Computed values

According to optB88-vdW//rev-vdW-DF2, the reaction CoCp(CO)2* → Co(CO)2* + (Cp)* on Co/Si-terminated CoSi(100) precovered with 5.1 CH3 per nm² (1.56 nm² surface supercell) (remark: the same calculation in rev-vdW-DF2 missed its lab check on clean surfaces' barriers; DFT didn't follow the whole path) has an activation barrier from the adsorbed reactant of 1.25 eV and an energy of the transition state relative to the gas-phase reactant of -0.75 eV. According to r2SCAN ΔSCF on HSE06 geometries, an Al atom (bonded to 3 O at 1.70 to 1.80 Å and 1 In at 2.79 Å; 1.9 Å from the defect's centre; 2.6 Å into the amorphous Al2O3 from the interface) at an O vacancy (charge 0; 0.8 Å into the amorphous Al2O3 from the interface) in a stack of Al2O3-covered, cation-terminated In0.5Ga0.5As(001) (remark: atoms' shifts narrowly missed their lab check; one small model of the interface; the alloy is an ordered stand-in; atoms move off their sites; the frozen core made Al's shifts 12% off in test molecules) has a core-level Al 2p binding-energy shift (relative to the same atom without the defect) of -0.65 eV. According to DD-r2SCAN, the Mg(Si)–Mg(Si) pair in 4H-SiC (lowest formation energy configuration for each q) (remark: the spin is unsure; not checked against measurements) has a relaxation volume (charge +1, Fermi level at the valence band top) of 15.0 Å³, a relaxation volume (charge +1, Fermi level at the conduction band bottom) of 15.5 Å³, a slope of the formation energy with tensile biaxial strain in the (001) plane (charge +1, Fermi level at the valence band top) of -426 meV/%, a slope of the formation energy with tensile strain under uniaxial stress along [100] (charge +1, Fermi level at the valence band top, minimum over orientations) of -173 meV/% and a slope of the formation energy with tensile strain under uniaxial stress along [100] (charge +1, Fermi level at the valence band top, maximum over orientations) of -164 meV/%. At the LAK ΔSCF on r2SCAN geometries level, an In atom (neighbours O at 2.04, 2.10, 2.21, 2.21 and 2.27 Å; nearest metal Ga at 3.01 Å) in amorphous multicomponent oxide with In, Ga and Zn cations in a mole ratio of 3:2:1 (sample 7, generated by quenching, no defect introduced) (remark: not checked against measurements; a learned potential made the glass) shows a core-level In 3d binding-energy shift (relative to its element's mean in the defect-free film) of 0.48 eV. At the r2SCAN level, the V(Si)–O(i) pair in zinc-blende SiGe (ordered alloy, total magnetic moment 0 μB for q = 0 and 1 μB for q = -1) (remark: the same atoms are lower as another defect) shows a mass-weighted displacement ΔQ between the charge states (0/-1) of 1.91 amu^½ Å and a largest displacement of an atom between the charge states (0/-1) of 0.10 Å. At the r2SCAN+rVV10 level, the reaction O-H* + SiH(NMe2)3 → O-SiH(NMe2)2* + HNMe2 (first ligand exchange) on hydroxylated wurtzite ZnO(0001) with 5.6 bridging OH/nm² (surface cell area 1.08 nm²) (remark: not checked against measurements; a more strongly bound state lies off this path; the polar slab has an unscreened field) shows an adsorption energy before reaction (negative if bound) of -1.36 eV. At the r2SCAN with half a core hole level, an O atom (of a hydroxyl; neighbours Zn at 1.95 Å (which has 4 O), Zn at 2.00 Å (4 O); H at 0.983 Å; 0.98 Å from the defect) at interstitial H (charge +1; as a hydroxyl; nearest metals Zn at 2.4 Å, Zn at 2.6 Å, Zn at 3.1 Å, Ga at 3.1 Å and Zn at 3.1 Å) in a-GaZnO (Ga:Zn = 1:5) (spectral broadening 1 eV, measured ZnO peak used as the energy calibration standard) (remark: such values missed their lab check; a learned potential made the glass) shows an onset of the O K-edge absorption (where the cross-section reaches 0.25 Mb) of 533.32 eV, a centroid of the O K-edge absorption (over 528 to 548 eV) of 539.89 eV, a peak energy of the O K-edge absorption (1st of 2 peaks) of 536.9 eV and a peak energy of the O K-edge absorption (2nd of 2 peaks) of 539.4 eV. According to G0W0@ωB97X-D3(BJ)//ωB97X-D3(BJ), gaseous Al2Me6 (name: trimethylaluminium dimer) (remark: not checked against measurements) has a binding energy of occupied level 8 (counted from the highest, with levels of like energy grouped) of 14.8 eV, a binding energy of occupied level 9 (counted from the highest, with levels of like energy grouped) of 15.3 eV, a binding energy of occupied level 10 (counted from the highest, with levels of like energy grouped) of 21.6 eV, a binding energy of occupied level 11 (counted from the highest, with levels of like energy grouped) of 22.7 eV and a binding energy of occupied level 12 (counted from the highest, with levels of like energy grouped) of 23.2 eV.